Calculated properties

DFT-HSE06 run on In2Sn7 (P-31m), (10-10) surface, 9.9 Å film (remark: doubtful: the cells may differ in a second way, such as a distortion that only some of them made, so their differences needn't come from the stated change) finished: work function φ = 3.92 eV
HSEsol run on La2Pd6P, thin film exposing the (0001) face, about 11 Å thick (on the ordered crystal's own axes) (remark: doubtful: this k-mesh is coarse for a metal) finished: work function φ = 4.27 eV
r²SCAN+SOC run on MgAg3In3 (R-3), (10-11) surface, 12.7 Å film finished: work function φ = 4.11 eV
rMS-RPBEl run on SrWGaO5 (C2/c), (110) surface, 10.3 Å film finished: work function φ = 2.25 eV
DFT-HSE06 run on Sc2Mn2Ga2C (C2/m), (100) surface, 13.0 Å film (remark: doubtful) finished: work function φ = 3.92 eV
r²SCAN+rVV10+SOC run on Hf2ZrIrN (Cmcm), (110) surface, 12.4 Å film finished: work function φ = 3.62 eV
PBEsol+SOC run on Ta2CrS6 (C2/m), two-dimensional (2D) nanosheet, 1 layer finished: work function φ = 5.34 eV
DFT-HSE06 run on TaRh (P4/mmm), (101) surface, 13.7 Å film finished: work function φ = 4.48 eV
DFT-HSE06 run on Mg2YNi, thin film exposing the (001) face, about 12 Å thick (on the ordered crystal's own axes), with In for the outermost Mg finished: work function φ = 3.96 eV
DFT-r2SCAN run on YB2C (Pbam), (100) surface, 13.4 Å film finished: work function φ = 2.97 eV
HSE12s run on NbPdSi (Pnma), (010) surface, 9.4 Å film finished: work function φ = 4.39 eV
DFT-HSE06 run on EuCuGa3 (I4mm), (100) surface, 6.3 Å film (remark: not the ground state; doubtful) finished: work function φ = 3.93 eV
DFT-HSE06 run on MnAg3Se4 (I-42m), (100) surface, 8.8 Å film (remark: doubtful: this k-mesh is coarse for a metal) finished: work function φ = 5.84 eV
DFT-r2SCAN run on Ti5Co4Al (P4/mmm), (101) surface, 5.7 Å film (remark: doubtful) finished: work function φ = 4.00 eV
DFT-r2SCAN run on Nb8Fe (Fmmm), (001) surface, 13.6 Å film finished: work function φ = 4.62 eV
DFT (LDA) run on ScSe (P63/mmc), (11-20) surface, 3.7 Å film finished: work function φ = 4.02 eV
DFT-r2SCAN run on Ni5Ga4Al (P4/mmm), (110) surface, 6.1 Å film finished: work function φ = 4.82 eV
DFT-r2SCAN run on NbWS3Se, neutral S-on-Se antisite in a sheet, 36-atom cell (remark: doubtful) finished: work function φ = 6.01 eV
BEEF-vdW run on ScCr6Ge6 (P6/mmm), (10-11) surface, 7.6 Å film (remark: doubtful: the cells may be in different spin or electronic states, so their differences needn't come from the stated change) finished: work function φ = 4.67 eV
DFT-HSE06 run on Co2CuSn4 (R-3m), (10-11) surface, 10.5 Å film finished: work function φ = 4.37 eV
vdW-DF2 run on CaLa2Pt2PdSn3 (Amm2), (110) surface, 7.9 Å film finished: work function φ = 3.40 eV
DFT-r2SCAN run on Ca2AlSi, thin film exposing the (010) face, about 11 Å thick (on the ordered crystal's own axes), with Li for the outermost Ca finished: work function φ = 3.89 eV
DFT-PBEsol run on TiCuGeSi (P4/nmm), (100) surface, 5.4 Å film finished: work function φ = 4.46 eV
DFT-PBEsol run on WRh (Pmma), (100) surface, 13.2 Å film finished: work function φ = 4.92 eV
optB88-vdW run on Sc5SbSe5, (100) film, about 12 Å thick (on the ordered crystal's own axes), with In for the outermost Sc (remark: doubtful) finished: work function φ = 5.41 eV
HSE12s run on Sc3Pt2, thin film exposing the (10-10) face, about 12 Å thick, with Ag for the outermost Pt finished: work function φ = 3.81 eV
DFT-r2SCAN run on Ba2PtAuAl4, (010) film, about 8 Å thick (on the ordered crystal's own axes), with In for the outermost Al finished: work function φ = 3.65 eV
DFT-HSE06 run on Ag9Cu (Pmmm), (110) surface, 9.3 Å film finished: work function φ = 4.25 eV
DFT-PBEsol run on Pd2Au8Al (C2/m), (100) surface, 6.9 Å film finished: work function φ = 4.96 eV
DFT-PBEsol run on Zr2NiCu (P21/m), (001) surface, 11.9 Å film finished: work function φ = 3.18 eV
SG4 run on Ca2AlF8, thin film exposing the (100) face, about 13 Å thick (on the ordered crystal's own axes), with Sr for the outermost Ca finished: work function φ = 6.56 eV
HSEsol+SOC run on Y2PtTe, thin film exposing the (11-20) face, about 10 Å thick (on the ordered crystal's own axes), with Pd for the outermost Pt finished: work function φ = 3.37 eV